Mn-Cd-Ni compound MnCdNi₂ [I4/mmm] / PBEsol / Young's modulus (Hill average) 163.5 GPa / highest zone-centre vibration of the computed cell 252.3 cm⁻¹ / Poisson's ratio (Hill average) 0.324 / longitudinal speed of sound in a polycrystal 5.101 km/s / transverse speed of sound in a polycrystal 2.601 km/s / elastic Debye temperature 369.4 K
Cr-Hg compound CrHg₃ [I4/mmm] / PBEsol (remark: not the ground state) / Young's modulus (Hill average) 21.50 GPa / highest zone-centre vibration of the computed cell 126.4 cm⁻¹ / Poisson's ratio (Hill average) 0.449 / longitudinal speed of sound in a polycrystal 2.430 km/s / transverse speed of sound in a polycrystal 0.739 km/s / elastic Debye temperature 92.40 K
LuInCr2O8 [P-3m1] / PBEsol (remark: doubtful: the pseudopotential, basis or grid may have caused an error) / Young's modulus (Hill average) 41.06 GPa / elastic constant C13 21.97 GPa / elastic constant C33 43.61 GPa
InSbSe₂ [P4/mmm] / r2SCAN (remark: doubtful: the cell is unstable against strain in DFT) / Young's modulus (Hill average) 56.43 GPa / Poisson's ratio (Hill average) 0.343 / longitudinal speed of sound in a polycrystal 3.728 km/s / transverse speed of sound in a polycrystal 1.824 km/s / elastic Debye temperature 206.1 K
CrCu3 [I4/mmm] / PBEsol / Young's modulus (Hill average) 177.0 GPa / highest zone-centre vibration of the computed cell 273.3 cm⁻¹ / Poisson's ratio (Hill average) 0.305 / longitudinal speed of sound in a polycrystal 5.360 km/s / transverse speed of sound in a polycrystal 2.840 km/s / elastic Debye temperature 413.1 K